Simulation summary

compound; system; theory; remark; core-level C 1s binding energy (from the Fermi level, calibrated to one measured line) [eV]
bare Rh(111) surface; "C atom (bonded to O and Co, and to Rh of the surface; one of 4 alike) of intact adsorbed dicobalt hexacarbonyl tert-butylacetylene, adsorbate coverage of 1.01 per nm²"; PBEsol ΔSCF on r2SCAN+rVV10 geometries; "its lab check passed, but had no case like this; partly dissociated, with a bond stretched by over 18%; at best metastable, as a reacted form is lower"; 285.56